According to PBEsol, W2CoB2 (Immm) (uniaxially strained by +1% along [100], zero transverse strain) has a density of states within about 0.2 eV of the Fermi level of 0.483 states/eV per atom, an energy relative to the unstrained cell of 1.754 meV/atom and a uniaxial stress, positive in tension of 5.743 GPa.
According to PBEsol, GeSnSTe (P4/mmm) (remark: without LO-TO splitting) has a top optical phonon of 138 cm⁻¹.